2D PbGeTe2 (SnS prototype), top Ge+Te, bottom Pb+Te (uniform ferroelectric switching at fixed lattice constants, s = path length over every atom) was studied in r2SCAN+rVV10 (remark: not checked against measurements), where its polar cation displacement in the armchair direction at s = 0.81 Å equals -0.23 angstrom, its polar cation displacement in the armchair direction at s = 0.93 Å equals -0.29 angstrom and its polar cation displacement in the armchair direction at s = 1.03 Å equals -0.33 angstrom.